compound & space group & functional & result \\
\hline
Zr$_6$Pd$_7$Al$_{16}$ & Fm$\bar{3}$m & r2SCAN & CIELAB lightness L* 79; CIELAB a* (+ red, − green) -1; b* 1; C* 1 \\
C$_{11}$H$_{12}$N$_4$O$_8$Zn$_2$ & P$\bar{1}$ & r²SCAN+rVV10 & E_above_hull 159 meV/atom; crystal binding energy relative to isolated atoms 4.86 eV atom⁻¹; ρ$_{calc}$ 2.22 g/cm3 \\
LuNiSi$_3$ & Cmmm & r2SCAN & Si 3p orbital occupancy per atom 2.9; mean energy of the filled silicon 3p states measured from the Fermi level -4.14 eV \\
BaIrGe2 & Cmcm & r2SCAN & ρλ along the worst axis 48.0 ×10⁻¹⁶ Ω m² \\